Relaxed structures from a DFT study of SiH3SiH2 adsorbed on Si-terminated TaSi2(10-12) precovered with 7.9 CH3O per nm²

They can include metastable forms and reference structures, such as a clean host or a free molecule. Learned potentials proposed many of the starting structures, and made any amorphous part.

A slab (C12H36O12Si60Ta27), relaxed in rev-vdW-DF2 with the first 45 atoms held:
147
Lattice="14.3049 0 0 -4.6427 10.6756 0 0 0 27.5" pbc="T T F"
Si 10.787 1.638 6
Si 6.519 2.264 6.038
Si -0.298 5.197 6
Si 9.74 5.822 6.038
Si 2.923 8.755 6
Si -1.344 9.381 6.038
Si 13.721 0.529 6.488
Si 2.636 4.087 6.488
Si 5.857 7.646 6.488
Ta 8.317 0.564 6.88
Si 4.068 1.101 6.86
Ta 11.538 4.123 6.88
Si 7.289 4.66 6.86
Ta 0.454 7.681 6.88
Si 10.509 8.218 6.86
Ta 0.257 3.004 7.31
Ta 3.478 6.563 7.31
Ta 6.698 10.121 7.31
Ta 1.67 0.107 7.74
Ta 4.891 3.665 7.74
Ta 8.112 7.224 7.74
Si 9.069 3.049 7.759
Si -2.015 6.607 7.759
Si 1.205 10.166 7.759
Si 12.182 1.921 8.132
Si 1.098 5.48 8.132
Si 4.319 9.038 8.132
Si 6.761 2.045 8.581
Si 2.493 2.671 8.62
Si 9.981 5.604 8.581
Si 5.714 6.229 8.62
Si -1.103 9.162 8.581
Si 8.935 9.788 8.62
Si 9.695 0.936 9.069
Si -1.389 4.494 9.069
Si 1.831 8.053 9.069
Si 0.042 1.508 9.442
Si 3.263 5.067 9.442
Si 6.483 8.625 9.442
Ta 4.291 0.971 9.461
Ta 7.512 4.53 9.461
Ta 10.733 8.088 9.461
Ta 10.536 3.411 9.891
Ta -0.548 6.97 9.891
Ta 2.672 10.528 9.891
Ta 11.959 0.528 10.311
Si 5.056 3.453 10.306
Ta 0.863 4.077 10.328
Si 8.286 7.004 10.304
Ta 4.08 7.639 10.282
Si -2.827 10.588 10.293
Si 8.195 2.319 10.682
Si 11.406 5.844 10.713
Si 0.32 9.434 10.688
Si 12.756 3.075 11.167
Si 5.927 6.042 11.163
Si 4.906 10.17 11.225
Si 1.667 6.62 11.259
Si 9.105 9.567 11.31
Si 2.67 2.524 11.393
Si 8.938 4.914 11.696
Si -2.172 8.483 11.658
Si 5.644 1.403 11.789
Ta 0.277 1.417 11.98
Ta 3.563 5.02 11.973
Ta 6.726 8.504 11.969
Si -0.793 5.535 12.122
Si 2.474 9.022 12.124
Si 10.401 1.909 12.151
Ta 3.32 0.224 12.277
Ta 6.561 3.841 12.369
Ta 9.777 7.318 12.398
Ta 7.934 0.856 12.777
Ta 0.042 8.013 12.848
Si 12.171 0.302 12.937
Ta 11.199 4.387 12.928
Si 4.169 7.467 12.9
Si 0.783 3.897 13.007
Si 7.399 6.322 13.239
Si -3.667 9.898 13.237
Si 4.249 2.901 13.279
Si 8.752 3.155 13.468
Si 0.951 10.386 13.618
Si -2.34 6.917 13.677
Si 12.892 2.514 13.781
Si 5.398 9.142 14.045
Si 2.204 5.48 14.09
O 8.784 6.619 14.349
O 1.307 6.959 14.473
O 4.359 10.513 14.474
O -1.302 7.907 14.635
O 9.788 3.753 14.692
O 11.783 5.608 14.81
O 4.033 2.55 14.899
O -3.801 9.514 14.875
H 2.954 0.758 14.961
H 2.687 8.391 15.125
H 1.99 2.243 15.195
H 10.289 1.267 15.275
O 0.727 10.64 15.277
C 2.966 1.774 15.405
O -0.942 2.32 15.417
H 8.243 8.343 15.405
C 1.856 7.791 15.53
C 9.418 0.675 15.582
O 2.698 5.05 15.624
H -0.571 5.628 15.569
C 8.656 7.34 15.578
O 5.895 8.732 15.587
H 0.437 0.729 15.674
H 6.494 1.665 15.745
H 8.586 1.343 15.828
C -1.584 5.32 15.864
H 1.076 8.466 15.885
C 9.409 4.203 15.998
H 8.329 4.416 16.025
H 4.902 6.919 15.952
H 9.657 7.424 16.027
C -1.423 8.392 15.978
H -1.209 9.468 15.984
C -4.069 10.36 15.981
H -1.585 4.247 16.056
C 6.066 0.763 16.215
H 9.972 5.11 16.237
H 12.211 0.793 16.262
H 1.061 3.938 16.32
H 7.985 6.784 16.252
H 2.234 7.161 16.343
H -2.441 8.203 16.34
H 9.672 0.047 16.447
H 3.095 1.667 16.495
C 12.559 1.82 16.47
C 5.244 7.83 16.473
H 9.315 10.013 16.48
H -0.702 7.87 16.624
H 6.867 0.172 16.696
H 11.675 2.458 16.651
H 9.646 3.412 16.73
C 1.859 4.61 16.682
H -3.242 10.294 16.709
H -1.892 5.868 16.768
H 5.357 1.09 16.992
H 4.372 8.307 16.958
H 1.384 5.463 17.205
H 5.962 7.545 17.258
H 13.167 1.804 17.39
H 2.483 4.066 17.407
